LiZr4S8 (F-43m, No. 216) / r2SCAN meta-GGA / states at the Fermi level 0.28 per eV per atom
La2PtZn2 (C2/m, No. 12) / r2SCAN meta-GGA / states at the Fermi level 0.84 per eV per atom
Sr2InHfO6 (P2_1/c, No. 14) / r2SCAN meta-GGA / states at the Fermi level 0.65 per eV per atom
Mg3AuIn (C2/m, No. 12) / r2SCAN meta-GGA / states at the Fermi level 0.31 per eV per atom
Sc4Hf3ZrN8 (R-3m, No. 166) / r2SCAN meta-GGA / states at the Fermi level 0.23 per eV per atom
tungsten diphosphide (Cmc2_1, No. 36) / r2SCAN meta-GGA / states at the Fermi level 0.18 per eV per atom
Zn2Ga5Al4 (P-1, No. 2) / r2SCAN meta-GGA / states at the Fermi level 0.35 per eV per atom
Th2IrBr2 (R-3m, No. 166) / r2SCAN+rVV10 / states at the Fermi level 0.54 per eV per atom
BaLaIr (R-3m) / r2SCAN+rVV10 / states at the Fermi level 0.52 per eV per atom
AgAu2Te4 (I4_1/a, No. 88) / r2SCAN+rVV10 / states at the Fermi level 0.41 per eV per atom
Ni5RhSe8 (F-43m) / r2SCAN meta-GGA / states at the Fermi level 0.43 per eV per atom
CaZn6Al (P4/mmm, No. 123) / r2SCAN meta-GGA / states at the Fermi level 0.34 per eV per atom
CrNi5 (P-62m, No. 189) / r2SCAN meta-GGA / states at the Fermi level 0.86 per eV per atom
DyNi2B2 (C2/c, No. 15) / r2SCAN meta-GGA / states at the Fermi level 0.44 per eV per atom
ZrCrSi (P4/nmm, No. 129) / r2SCAN meta-GGA / states at the Fermi level 0.38 per eV per atom
La3Ni2Sn7 (Cmmm, No. 65) / r2SCAN meta-GGA / states at the Fermi level 0.34 per eV per atom